Simulation summary

Task: estimate the r2SCAN result for Cu$_{2}$MgGeO$_{4}$ in C2/m.
Answer: bulk modulus 147 GPa

Task: estimate the r2SCAN result for LaIrSi in P2$_{1}$3 (no spin).
Answer: energy of formation -1.10 eV/atom

Q: What does r2SCAN+rVV10 give for Ba3Ag4 in C2/m?
A: The net moment is 0.00 μB/atom.

Task: estimate the r2SCAN+rVV10 result for (H3O)3(NO2)(NO3)4 in P63.
Answer: volume 10.0 Å³/atom